First-principles data

We ran r2SCAN+rVV10 + harmonic transition-state theory on rescaled r2SCAN geometries and vibrations on He migration by the interstitial mechanism in CuAl2 in I4/mcm (in the fastest direction, along [001], under 1 bar of He, as if the solution stayed dilute and no compound formed) (remark: not checked against measurements) and found that its log10 permeability in atoms/(m·s) at 100 °C is -24.0, its log10 permeability in atoms/(m·s) at 400 °C is -6.1 and its log10 permeability in atoms/(m·s) at 800 °C is 2.2.